{"formula": "underdense amorphous InGaZnO4 of density 4.75 g/cm³", "case": "Ga atom (bonded to 4 O; 3.99 Å from the defect) at an O vacancy (charge +2; the missing O was bonded to 1 Ga and 2 Zn; nearest metals Ga at 2.5 Å, Zn at 2.8 Å, Zn at 2.9 Å, In at 3.0 Å and Ga at 3.7 Å)", "xc": "HSE06 on r2SCAN geometries", "remark": "such values missed their lab check; a learned potential made the glass", "C_Q(⁷¹Ga) [MHz]": 12.8}
{"formula": "Ga2O3 (amorphous)", "case": "Ga atom (bonded to 5 O; 2.84 Å from the defect) at interstitial H (charge -1; as H on metal; nearest metals Ga at 1.6 Å, Ga at 2.0 Å, Ga at 2.7 Å, Ga at 2.8 Å and Ga at 3.2 Å)", "xc": "LAK on r2SCAN geometries", "remark": "such values missed their lab check; a learned potential made the glass; usually not the lowest form at this charge", "C_Q(⁷¹Ga) [MHz]": 17.5}